Calculated properties

## low-density non-crystalline InGaZnO4 (mass density 5.24 g/cm³), O atom (bonded to 2 In and 1 Ga; 2.81 Å from the defect) at an O vacancy holding one H (charge +1; as H on metal; the missing O was bonded to 2 Ga and 2 Zn; nearest metals Ga at 1.8 Å, Ga at 1.9 Å, Zn at 2.6 Å, Zn at 3.3 Å and Zn at 3.6 Å)
HSE06 on r2SCAN geometries results
remark: such values missed their lab check; a learned potential made the glass
quadrupole coupling C_Q of ¹⁷O: 4.85 MHz